We ran SevenNet-0+D3(BJ) (machine-learned potential) on a neutral N interstitial in w-BN [P63mc] (36-atom cell, B-rich) and found that its formation energy is 8.72 eV.
When the point defect Hᵢ⁰ in Al₂CTe [R3m] (relative to the pure elements, supercell of 64 atoms) is calculated with SevenNet-l3i5+D3(BJ) (machine-learned potential), the formation energy is -0.10 eV.
When a neutral Ni vacancy (site 1 of 3) in Fe2CoPdNi4 [Pmmm] (32-atom cell, from the pure elements) is calculated with PET-OMat-S (machine-learned potential), the formation energy is 1.75 eV.
We ran LAK on a neutral P vacancy (site 3 of 3) in B6P5N [Cm] (36-atom cell, from the pure elements) (remark: doubtful: it includes the strain energy of another functional's geometry) and found that its formation energy is 5.00 eV.
When the point defect Va_N⁰ (next to 4 Ge) in ordered Ge₂.₅Si₀.₅N₄ [R-3m] (relative to the pure elements, supercell of 28 atoms) is calculated with GGA-PBE, the formation energy is 2.32 eV.
We ran LDA on a neutral P vacancy in NiP3 [Im-3] (32-atom cell, Ni-rich) (remark: doubtful: it includes the strain energy of another functional's geometry) and found that its formation energy is 1.47 eV.
When the point defect Hᵢ⁰ in B1 lithium chloride (Li-rich limit, 32-atom supercell) is calculated with SevenNet-0 (machine-learned potential), the formation energy is 2.13 eV.
When a neutral C interstitial in Ca3Sr [Pm-3m] (32-atom cell, Sr-rich) is calculated with r²SCAN, the formation energy is 0.40 eV.
When the point defect Taᵢ⁰ in ordered NaTa₀.₅Nb₀.₅O₃ [R3] (relative to the pure elements, supercell of 40 atoms) is calculated with GGA-PBE, the formation energy is 3.18 eV.
We ran GGA-PBEsol on a neutral C vacancy (site 4 of 5) in W4MoC5 [Cm] (30-atom cell, from the pure elements) and found that its formation energy is 2.75 eV.
We ran PET-OMat-S+D3(BJ) (machine-learned potential) on the point defect Va_Ga⁰ in ordered CuIn₀.₅Ga₀.₅O₂ [Pmma] (relative to the pure elements, supercell of 32 atoms) and found that its formation energy is 6.70 eV.
When the point defect Va_Au⁰ (2-fold site) in tetragonal AuCsBr₃ (relative to the pure elements, supercell of 30 atoms) is calculated with GGA-PBE, the formation energy is 1.24 eV.